Within HSE06 on r2SCAN geometries, a Zn atom (neighbours O at 1.96, 1.98, 2.06 and 2.06 Å; nearest metal Zn at 3.08 Å; 2.13 Å from the defect) at an O vacancy (charge +2; the missing O was bonded to 1 In, 1 Ga and 2 Zn; nearest metals Zn at 1.7 Å, Zn at 2.1 Å, Ga at 2.3 Å, In at 2.7 Å and Zn at 3.1 Å) in amorphous oxide with a metal composition of In:Ga:Zn = 1:1:4 (remark: such values missed their lab check; a learned potential made the glass) is found to have an electric quadrupole interaction constant C_Q(⁶⁷Zn) of 26.3 MHz and a η (EFG) of 0.24.